According to r2SCAN meta-GGA, triclinic Sn2Ta3SbO12 [P1] has an atomic volume of 12.9 Å3/atom. According to HSE06 hybrid DFT, orthorhombic NbV3C4 [Pmm2] has a calculated band gap of 0.00 eV.